Computed values

[DFT (PBEsol)] 4-atom aluminum cluster adsorbed on θ-TaN(0001) whose next N sites are all filled by NH, lowest total energy among the structures sampled, no cluster-surface reaction (remark: the same calculation in r2SCAN+rVV10 missed its lab check; rests on an intact structure that is metastable against reacting with the surface; an idealized termination): binding energy per atom against isolated adatoms (positive if bound) = -0.50 eV, energy to detach one atom as an isolated adatom = -0.57 eV, energy per atom relative to the bulk metal = 0.52 eV, binding energy per atom against free atoms (positive if bound) = 3.29 eV, energy to split into adsorbed clusters of 2 and 2 atoms = -0.77 eV
[DFT (r2SCAN)] InGaZnO₄ in the amorphous state, In atom (bonded to 5 O and 1 H; to 6 O without the defect; 2.28 Å from the defect) at an O vacancy holding one H (charge +1; as H on metal; the missing O was bonded to 1 In, 2 Ga and 1 Zn; nearest metals Ga at 1.8 Å, Zn at 2.1 Å, In at 2.3 Å, Ga at 2.3 Å and Ga at 3.4 Å) (remark: such values missed their lab check, which had only other elements; a learned potential made the glass; the sign means little, as η is near 1): quadrupole coupling C_Q of ¹¹⁵In = 250 MHz, field-gradient asymmetry η = 0.94
[r2SCAN+rVV10 with HSE06 band edges] Ge₄Se₃S in P1̄, copper interstitial (Cuᵢ), atomically ordered alloy, each species in equilibrium with its pure elemental phase (remark: a lower state may be missing; not checked against measurements): formation energy with Fermi level in mid gap = 0.81 eV, most stable charge with Fermi level in mid gap = 1 e
[harmonic transition-state theory on RPBE//rev-vdW-DF2] surface reaction Si₂H₆(ads) + I(ads) → SiH₃SiH₂(ads) + HI(ads) on Cu(111) (remark: close to its periodic image, so may depend on the cell's size; only an estimate, as no saddle converged): log10 of the backward rate constant in s⁻¹ (300 °C, per site at unit coverages) = 10.8
[DFT-LDA] monoclinic (P21/c) HfO2 with Er on 6.25% of the cation sites and compensating vacancies on 1.56% of the O sites, clamped to the polar phase's (111) plane at +2% biaxial strain, in its own lowest orientation, one quasi-random Hf30Er2O63 cell (remark: not checked against measurements): shortest edge of the pseudocubic cell = 4.913 Å, middle edge of the pseudocubic cell = 5.065 Å, longest edge of the pseudocubic cell = 5.267 Å
[ωB97X-D3(BJ)] gas-phase reaction Si(CH3)3(OCH3) + Si(OCH3)(OSiH3)3 → Si(CH3)3(OSi(OSiH3)3) + CH3OCH3, second reactant: a molecular model of a methoxy group; surface modeled: silica: activation entropy at 298 K and 1 bar (from separated reactants, singlet path) = -226.9 J/(mol K), zero-point contribution to the activation enthalpy (from separated reactants, singlet path) = 2.9 kJ/mol
[r2SCAN+rVV10//rev-vdW-DF2] reaction Ir(EtCp)(cod)* → Ir(cod)* + (EtCp)* on Ir(111) precovered with 0.6 (EtCp) per nm², 1.61 nm² cell, cod: 1,5-cyclooctadiene (remark: the same calculation in rev-vdW-DF2 missed its lab check on clean surfaces' barriers; a lower path, on which other bonds change too, may exist; the saddle is mainly another motion than the bond's breaking; it binds differently on the clean surface; the clean surface's value is doubtful): energy of the transition state less that on the clean surface, both relative to the gas = 0.40 eV
[PBEsol ΔSCF on r2SCAN+rVV10 geometries] unpassivated silicon (100) in the p(2×2) tilted-dimer structure, Zr atom (bonded to 4 N, and to 2 Si of the surface) of intact adsorbed Zr(NMe2)4, surface coverage 0.85 nm⁻² (remark: not checked against measurements; less sure, as electrons probably drifted into a level that the hole pulls down; less sure for a transition metal in a compound): core-level Zr 3d5/2 binding-energy shift (relative to Zr bonded to 4 N in gaseous Zr(NMe2)4) = 0.38 eV
[scalar-relativistic r2SCAN] free pair of neutral helium and sodium atoms, best candidate found for the electronic ground state: energy of the next electron configuration found above the lowest (0.05 Å apart) = 0.33 eV, energy of the next electron configuration found above the lowest (0.07 Å apart) = 0.59 eV, energy of the next electron configuration found above the lowest (0.1 Å apart) = 0.94 eV, energy of the next electron configuration found above the lowest (0.3 Å apart) = 0.91 eV, energy of the next electron configuration found above the lowest (0.35 Å apart) = 0.82 eV, energy of the next electron configuration found above the lowest (0.4 Å apart) = 0.77 eV
[transition-state theory on optB88-vdW//r2SCAN+rVV10 (no better than guessing on published processes)] clean tungsten (110) versus OH-terminated amorphous SiO₂ (4.1 OH/nm²), initial uptake of tetrakis(ethylmethylamido)hafnium after the inhibitor butanal (100 Pa; a layer with a one-molecule gap in each cell wherever it stays), gas-phase precursor at a pressure of 10 Pa (remark: r2SCAN+rVV10 missed its lab check on sticking probabilities; first steps on ideal surfaces, not a film's selectivity; one patch of a glass that a learned potential made; the slab has a lower form; this approach missed its lab check on selectivity; uptake on SiO2 may be too high; uptake on W(110) may be too high): log10 of the uptake rate on W(110) over that on SiO2 (150 °C) = -4.4, log10 of the uptake rate on W(110) over that on SiO2 (250 °C) = -5.7, log10 of the uptake rate on W(110) over that on SiO2 (350 °C) = -6.5
[ωB97M-V/SMD//B3LYP-D4 with 12 explicit outer waters plus a DLPNO-CCSD(T) correction found without them] aqueous equilibrium [SiO(OH)3]⁻ + C2H4O2 ⇌ [Si(C2H3O2)(OH)4]⁻, ligand, in any protonation state: acetate (remark: not checked against measurements, and ωB97M-V/SMD's mean absolute error on binding constants is 1.8 log units): log10 of the equilibrium constant at 25 °C = -1.8
[HSE06 on r2SCAN geometries] amorphous InZnO_x (In/Zn = 1/1), O atom (bonded to 3 In and 1 Zn; 1.57 Å from the defect) at interstitial H (charge +1; as a hydroxyl; nearest metals Zn at 2.4 Å, Zn at 2.6 Å, In at 2.6 Å, In at 2.8 Å and In at 3.0 Å) (remark: such values missed their lab check; a learned potential made the glass): quadrupole coupling C_Q of ¹⁷O = 2.53 MHz
[r2SCAN+rVV10] initially bare AlN(10-10), after adsorbing 4.3 HF per nm², 0.93 nm² cell (remark: from a provisional projection): mean ICOHP of the intact back bonds to N before the modification (surface Al bonded to 1 F of the added atoms) = -6.41 eV, mean ICOHP of the intact back bonds to N after the modification (surface Al bonded to 1 F of the added atoms) = -5.46 eV
[hybrid DFT (HSE06)] θ-Al₂O₃ in C2/m, oxygen–aluminum divacancy (V_O–V_Al), charge 0, spin 1/2, on the Al site with 4 O at a mean 1.77 Å and the O site with 3 Al at a mean 1.83 Å, about Cs symmetry, nucleus: Al with 6 O at 1.88 to 1.96 Å, part of the defect, 3.6 Å from the atom with the most spin (remark: the isotropic part lacks core polarization): principal ²⁷Al hyperfine value (smallest in size) = 0.28 MHz, principal ²⁷Al hyperfine value (middle in size) = -0.97 MHz, principal ²⁷Al hyperfine value (largest in size) = -0.99 MHz
[PBE0-D3(BJ)//ωB97X-D3(BJ)] gas-phase dissociation SeH(OtBu) → SeH + OtBu (remark: not checked against measurements): bond dissociation energy at 0 K = 2.11 eV
[r2SCAN+rVV10] bare (110)-oriented molybdenum surface, C atom (in C2H6N; bonded to 3 H and N; one of 2 alike) of the adsorbed product of the step Ti(NMe2)4 → Ti(NMe2)3* + NMe2*, surface coverage 0.89 nm⁻² (remark: the product may have lower forms): bond length C-H = 1.10 Å, bond length C-N = 1.47 Å, height above the adsorbate-free surface's top heavy atom = 2.8 Å